Calculated properties

Ga2Al2N3As [P3m1] by WC -> density of states within about 0.2 eV of the Fermi level 0.133 states/eV per atom
HfNbGe$_2$ [R$\bar{3}$m, #166] by TPSS -> density of states within about 0.2 eV of the Fermi level 0.561 states/eV per atom, mean Fermi velocity 4.035 10⁵ m/s